Simulation summary

Task: estimate the r2SCAN result for Mn$_{8}$MoW$_{3}$ (space group P3m1).
Answer: net spin moment (with spin-orbit coupling) 0.42 μB per formula unit